Computed values

r²SCAN+rVV10 run on LaSbSe (P4/nmm), element: La finished: La EFG Vzz = 0.90 10²¹ V/m², EFG asymmetry parameter η at La = 0.00, ¹³⁹La quadrupolar coupling constant = 4.46 MHz, ¹³⁹La ν_NQR (highest transition) = 0.96 MHz
r²SCAN+rVV10 run on LaSbTe (P4/nmm), element: La finished: La EFG Vzz = 2.60 10²¹ V/m², EFG asymmetry parameter η at La = 0.00, ¹³⁹La quadrupolar coupling constant = 12.93 MHz, ¹³⁹La ν_NQR (highest transition) = 2.77 MHz
r²SCAN+rVV10 run on CaLaOs₄Si₄ (P4/mmm) finished: La EFG Vzz = -21.74 10²¹ V/m², EFG asymmetry parameter η at La = 0.00, ¹³⁹La ν_NQR (highest transition) = 23.20 MHz, ¹³⁹La quadrupolar coupling constant = 108.29 MHz
r²SCAN+rVV10 run on LaGeI (P3̄m1) finished: La EFG Vzz = -2.25 10²¹ V/m², EFG asymmetry parameter η at La = 0.00, ¹³⁹La ν_NQR (highest transition) = 2.40 MHz
r²SCAN+rVV10 run on LaTe₂ (lanthanum ditelluride) (P4/nmm), element: La finished: La EFG Vzz = -2.07 10²¹ V/m², EFG asymmetry parameter η at La = 0.00, ¹³⁹La quadrupolar coupling constant = 10.31 MHz, ¹³⁹La ν_NQR (highest transition) = 2.21 MHz
PBE run on La₃Sn (Pm3̄m), element: La finished: La EFG Vzz = 12.40 10²¹ V/m², EFG asymmetry parameter η at La = 0.00, ¹³⁹La quadrupolar coupling constant = 61.75 MHz, ¹³⁹La ν_NQR (highest transition) = 13.23 MHz
r²SCAN+rVV10 run on La₆SnSb (Fm3̄m) finished: La EFG Vzz = 12.43 10²¹ V/m², EFG asymmetry parameter η at La = 0.33, ¹³⁹La ν_NQR (highest transition) = 13.12 MHz